Calculated properties

Calculations on W4Se7Te (P3m1) (+1.5% biaxial strain in the (0001) plane) with PBE+D3(BJ) (remark: doubtful) yield an effective mass of electrons of 0.48 m0.
With PBEsol, we obtain for cubic calcium hafnate an effective mass of electrons of 0.49 m0.